crystal; symmetry; system; theory; remark; result
Pb₆Zr₃Ti₃O₁₇Cl; Cm; -; GGA-PBE; -; "theoretical widest gap near the Fermi level 2.549 eV; theoretical gap between filled and empty levels 0.000 eV"
InGaNSb; P3m1; (112̄0) surface plane, thickness t = 7.8 Å; vdW-DF-C09; -; ionization energy 4.49 eV
CsSrI₃; P1; -; GGA-PBE; doubtful; hole mass (harmonic mean over directions) 1.552 m_e
LaAgOS; P4/nmm; (100) surface, 8.2 Å film; r²SCAN; -; ionization energy 4.12 eV